Calculated properties

- HCN on Si-terminated tetragonal WSi2(112) at an initial Si adatom coverage of 14.5 × 10¹⁴ cm⁻², supercell area of 1.24 nm²: RPBE//rev-vdW-DF2 (remark: the same calculation in rev-vdW-DF2 missed its lab check on clean surfaces; an adsorbed state may be short-lived; the surface itself rearranges; the search may have missed a lower arrangement of the layer) change in adsorption energy relative to the clean surface (positive = weaker binding) -0.30 eV